DFT results

[r2SCAN] Ba4LiSb3O12 in Im-3m: ρ_calc = 6.61 g cm⁻³, signed distance to the hull of all other phases (positive above) = -51 meV/atom, atomization energy per atom = 4.95 eV per atom
[r2SCAN+rVV10] Tl4PbSe4 in P21/c: modulus of rigidity (G) = 10.8 GPa, E = 28.3 GPa
[r2SCAN] Ni4BaS4 in Cmmm (remark: the magnetic order is undecided): magnetic moment per atom = 0.59 μ_B/atom
[HSE06] BeCr12GeO21 in R3: magnetic moment per atom = 0.00 μ_B/atom
[r2SCAN+rVV10] Al2TlAsO6 in P312: calculated direct gap E_g^dir = 4.10 eV
[PBE] AuCs in P6_3/mmc: formation energy per atom = -0.27 eV per atom
[r2SCAN] Si3O4Br2Cl2 in P1, no spin: mean atomic volume = 27.2 Å³/atom
[r2SCAN+rVV10] AgRb2SbCl6 in Fm-3m: calculated band gap = 1.53 eV
[r2SCAN] LaGaAl in P-6m2: mean atomic volume = 24.7 Å³/atom
[HSE06] MnCdS2 in R3m: formation energy per atom = -0.98 eV per atom
[r2SCAN+U+rVV10] Mn4NaO8 in C2/m: mean atomic volume = 12.3 Å³/atom
[r2SCAN] GaInCs2Te4 in I-42m: mean atomic volume = 39.4 Å³/atom
[r2SCAN] ZrY2O5 in I-4m2: mean atomic volume = 13.7 Å³/atom
[r2SCAN+rVV10] BiBaLi in Pnma: mean atomic volume = 32.0 Å³/atom
[r2SCAN+rVV10] CrMn2Cl7 in R-3m: magnetic moment per atom = 0.80 μ_B/atom
[HSE06] Ac2SeS2 in P-3m1: calculated direct gap E_g^dir = 3.64 eV
[r2SCAN+rVV10] CrOF in P-3: mean atomic volume = 10.6 Å³/atom
[r2SCAN] TiPa2BaN5 in Immm: formation energy per atom = -1.75 eV per atom
[r2SCAN] β-BiF3: calculated direct gap E_g^dir = 5.42 eV
[r2SCAN] Ga5O6 in P21/m: mean atomic volume = 12.1 Å³/atom
[r2SCAN] RuK6As4 in P6_3mc: calculated direct gap E_g^dir = 0.38 eV
[PBEsol] Ti2Lu5LiO12 in P2_1/c, compare: mixture: PBEsol equilibrium volume = 11.23 Å³/atom, PBEsol formation energy = -3.349 eV per atom
[r2SCAN] TlBi2O4Br in P4/mmm: ρ_calc = 9.08 g cm⁻³, signed distance to the hull of all other phases (positive above) = -1 meV/atom, atomization energy per atom = 3.56 eV per atom
[r2SCAN] Pt2Ir2Ba2B in Imm2: modulus of rigidity (G) = 26 GPa, E = 73 GPa
[r2SCAN+rVV10] Zr2TeBr6 in C2/m (remark: the crystal is unstable): energy required to release solid Br = 1.42 eV per atom
[HSE06] Sn2CdBaSe6 in P1: calculated direct gap E_g^dir = 2.03 eV
[r2SCAN] GdRbCs2Cl6 in Fm-3m: ρ_calc = 3.16 g cm⁻³, signed distance to the hull of all other phases (positive above) = 31 meV/atom, atomization energy per atom = 3.83 eV per atom
[PBE] TiK2Se3 in Cmc2_1: calculated band gap = 0.85 eV
[r2SCAN+rVV10] ZrBa2S6 in P4_2/nmc: formation energy per atom = -1.75 eV per atom
[r2SCAN+U] Mn2CrOsO6 in R3: ρ_calc = 7.00 g cm⁻³
[r2SCAN] CuCaSr in P2_1/m: mean atomic volume = 34.5 Å³/atom
[r2SCAN] VFe2O4 in R3m: ρ_calc = 5.11 g cm⁻³, signed distance to the hull of all other phases (positive above) = 36 meV/atom, atomization energy per atom = 5.56 eV per atom, DOS at E_F = 0.41 per eV per atom